Calculated properties

a-InGaZnO4 model prepared by cooling at 3 K/ps, O atom (bonded to 2 In and 1 Ga; to 2 In, 1 Ga and 1 Zn without the defect; 2.75 Å from the defect) at interstitial H (charge -1; as H on metal; nearest metals Zn at 1.6 Å, Zn at 1.8 Å, Ga at 2.8 Å, Ga at 3.0 Å and In at 3.1 Å) / r²SCAN (remark: such values missed their lab check; a learned potential made the glass; usually not the lowest form at this charge) / ¹⁷O quadrupole coupling constant (C_Q) 4.48 MHz / quadrupolar asymmetry 0.65